Calculated properties

We ran r²SCAN+rVV10 on Sr8MgMn15Sb16 in Cm and found that its largest atomic moment is 4.30 μB, its magnetisation is 0.05 T and its lead of parallel spins over the best other order is -215 meV per magnetic atom.
When N$_{4}$TiZr$_{3}$ in Pm$\bar{3}$m is calculated with r2SCAN (remark: the magnetic order is undecided), the largest atomic moment is 0.28 μB, the magnetisation is 0.00 T, the size of the spin polarisation at Fermi level is 0.00 % and the lead of parallel spins over the best other order is -3 meV per magnetic atom.
When MnO$_{32}$Se$_{8}$Te$_{7}$ in P1 is calculated with r2SCAN (remark: the magnetic order is undecided), the largest atomic moment is 2.39 μB, the magnetisation is 0.05 T and the lead of parallel spins over the best other order is 0.0 meV per magnetic atom.
When Na$_{3}$RbTl in Cmmm is calculated with r²SCAN+rVV10 (remark: the magnetic order is undecided), the largest atomic moment is 0.08 μB, the magnetisation is 0.00 T and the size of the spin polarisation at Fermi level is 28 %.
When Al$_{2}$CePt$_{3}$ in P6/mmm is calculated with r2SCAN (remark: the magnetic order is undecided), the largest atomic moment is 0.97 μB, the magnetisation is 0.11 T, the size of the spin polarisation at Fermi level is 46 % and the lead of parallel spins over the best other order is 1 meV per magnetic atom.
We ran r2SCAN on Pd$_{2}$Rh in P$\bar{3}$m1 and found that its largest atomic moment is 1.17 μB, its magnetisation is 0.54 T, its size of the spin polarisation at Fermi level is 30 % and its lead of parallel spins over the best other order is 21 meV per magnetic atom.
We ran r²SCAN0 on Ba$_{23}$O$_{32}$Sr$_{8}$V in P4/mmm (remark: the magnetic order is undecided) and found that its largest atomic moment is 2.43 μB and its magnetisation is 0.03 T.
When Mn10Pb3Sn3 in P-62m is calculated with r2SCAN, the largest atomic moment is 4.13 μB, the magnetisation is 1.45 T, the size of the spin polarisation at Fermi level is 26 % and the lead of parallel spins over the best other order is 5 meV per magnetic atom.
When BiFeO$_{6}$SrTi in R3 is calculated with r²SCAN+U+rVV10, the largest atomic moment is 3.96 μB, the magnetisation is 0.00 T and the lead of parallel spins over the best other order is -14 meV per magnetic atom.
We ran r2SCAN on CGa$_{2}$Ti$_{6}$ in P4/mmm and found that its largest atomic moment is 0.71 μB, its magnetisation is 0.00 T, its size of the spin polarisation at Fermi level is 0.00 % and its lead of parallel spins over the best other order is -25 meV per magnetic atom.
We ran r²SCANh on Sr15PdGe16O48 in Imm2 (remark: the magnetic order is undecided) and found that its largest atomic moment is 1.25 μB and its magnetisation is 0.03 T.
When AsSSc$_{3}$ in Pnma is calculated with r2SCAN (remark: the magnetic order is undecided), the largest atomic moment is 0.10 μB, the magnetisation is 0.05 T, the size of the spin polarisation at Fermi level is 5 % and the lead of parallel spins over the best other order is 1 meV per magnetic atom.
When C$_{12}$Cd$_{11}$InN$_{24}$ in C2/m is calculated with B3LYP (remark: the magnetic order is undecided), the largest atomic moment is 0.24 μB and the magnetisation is 0.02 T.
When W2O2(PO4)(P2O7) in P21/c is calculated with r²SCAN+U, the largest atomic moment is 0.33 μB, the magnetisation is 0.00 T and the lead of parallel spins over the best other order is -8 meV per magnetic atom.
When Mn$_{2}$Pd$_{3}$ in I4/mmm is calculated with r2SCAN, the largest atomic moment is 4.09 μB, the magnetisation is 0.00 T, the size of the spin polarisation at Fermi level is 0.00 % and the lead of parallel spins over the best other order is -149 meV per magnetic atom. When Mn2Pd3 (phase not stated) is measured, the ordered moment is 4.1 μB (for Mn, neutron diffraction).
We ran r2SCAN on GaMn$_{6}$ScSn$_{5}$ in P$\bar{6}$m2 (remark: the magnetic order is undecided) and found that its largest atomic moment is 3.57 μB, its magnetisation is 0.00 T, its size of the spin polarisation at Fermi level is 0.00 % and its lead of parallel spins over the best other order is -3 meV per magnetic atom.